DFT results

Crystal  Symmetry  System  Theory  Remark  Result  experimental value
Co3Pd  Imm2  -3% uniaxial strain along [100], other dimensions held  DFT-r2SCAN  -  electronic DOS in a window of about ±0.2 eV centered on the Fermi energy 0.775 states/eV per atom; mean magnitude of the group velocity on the Fermi surface 3.762 10⁵ m/s; spin polarisation in the vicinity of the Fermi level -69.50 %; maximum site-projected spin moment 1.911 μ_B  -
SrCaTa2O6  P4/mmm  at 8 GPa  DFT-PBEsol  doubtful  electronic DOS in a window of about ±0.2 eV centered on the Fermi energy 0.223 states/eV per atom  -
Si4GeSn3  P2, #3  under +0.75% shear between [001] and [010]  TPSS  -  electronic DOS in a window of about ±0.2 eV centered on the Fermi energy 0.029 states/eV per atom; energy relative to the unstrained structure 0.207 meV per atom; τ 0.343 GPa  -
BaNi2As2  C2/m, #12  -  DFT-PBE  -  electronic DOS in a window of about ±0.2 eV centered on the Fermi energy 0.701 states/eV per atom  -
HFeSe2  Pnnm, #58  -  PW91  -  electronic DOS in a window of about ±0.2 eV centered on the Fermi energy 0.379 states/eV per atom; spin polarisation in the vicinity of the Fermi level -3.80 %; maximum site-projected spin moment 0.827 μ_B  -
Li5InP  P4/mmm, #123  at the lattice parameters of Pd5InP  WC  -  electronic DOS in a window of about ±0.2 eV centered on the Fermi energy 0.466 states/eV per atom  -
CuNi3In2  P-6m2, #187  +1% biaxial strain in (0001), no Poisson relaxation  DFT-PBE  doubtful  electronic DOS in a window of about ±0.2 eV centered on the Fermi energy 0.488 states/eV per atom  -
NbVN2  P3m1, #156  uniaxial [1-100] strain of +2%  DFT-PBEsol  doubtful: the average over energy may be far from the value at the Fermi level itself, and can even change the other way  electronic DOS in a window of about ±0.2 eV centered on the Fermi energy 0.574 states/eV per atom  -
NbS2 (niobium disulphide)  -  free-standing 2D crystal  DFT (LDA)  -  electronic DOS in a window of about ±0.2 eV centered on the Fermi energy 0.597 states/eV per atom  -
Mn3SnN  Pm-3m, #221  -  DFT-PBEsol  -  electronic DOS in a window of about ±0.2 eV centered on the Fermi energy 0.845 states/eV per atom; spin polarisation in the vicinity of the Fermi level -25.12 %; maximum site-projected spin moment 0.796 μ_B  Mn3SnN (T1 tetragonal (c/a > 1)): ordered moment = 3.5 μB (for Mn, Mn(III) site, approximate, preliminary data, neutron diffraction)
Li2MgPb  Fm-3m  -  SCAN  -  electronic DOS in a window of about ±0.2 eV centered on the Fermi energy 0.230 states/eV per atom; mean magnitude of the group velocity on the Fermi surface 9.136 10⁵ m/s  -
ZrNbN2  P4/mmm  -1.2% biaxial strain in the (110) plane  DFT-PBE  -  electronic DOS in a window of about ±0.2 eV centered on the Fermi energy 0.449 states/eV per atom; mean magnitude of the group velocity on the Fermi surface 8.142 10⁵ m/s; energy relative to the unstrained structure 6.561 meV per atom; mean in-plane normal stress in the tension-positive convention -7.979 GPa  -
CeLaOs4  F-43m, #216  -  r2SCAN+rVV10  doubtful  electronic DOS in a window of about ±0.2 eV centered on the Fermi energy 0.713 states/eV per atom  -
CuIn  P3m1, #156  at the lattice parameters of AgIn  DFT-PBEsol  -  electronic DOS in a window of about ±0.2 eV centered on the Fermi energy 0.394 states/eV per atom; mean magnitude of the group velocity on the Fermi surface 9.366 10⁵ m/s  -
KInSn  F-43m, #216  -  DFT-PBE  doubtful  electronic DOS in a window of about ±0.2 eV centered on the Fermi energy 0.094 states/eV per atom  -
Li3Al2Bi2  C2/m  -0.8% biaxial strain in the (100) plane  DFT-PBEsol  -  electronic DOS in a window of about ±0.2 eV centered on the Fermi energy 0.223 states/eV per atom; mean in-plane normal stress in the tension-positive convention -0.419 GPa  -